{"compound": "CoAl", "space_group": "Pm-3m", "system": "in tension along [111], other stresses relaxed", "method": "r²SCAN", "remark": "not checked against measurements; run without spin, though a magnetic state lies lower at the highest stress", "engineering tensile strain at the peak stress [%]": 25}
{"compound": "Ru", "space_group": "P63/mmc", "system": "in tension along [10-11], other stresses relaxed", "method": "r²SCAN", "remark": "not checked against measurements", "engineering tensile strain at the peak stress [%]": 10}
{"compound": "hexagonal MoP", "space_group": "P-6m2", "system": "WC-type structure, in tension along [10-10], other stresses relaxed", "method": "RPBE", "remark": "not checked against measurements", "engineering tensile strain at the peak stress [%]": 18.6}
{"compound": "PtAl2", "space_group": "Fm-3m", "system": "fluorite-type structure, in tension along [111], other stresses relaxed", "method": "PBEsol", "remark": "not checked against measurements; in r2SCAN an instability sets in before the peak", "engineering tensile strain at the peak stress [%]": 32.5}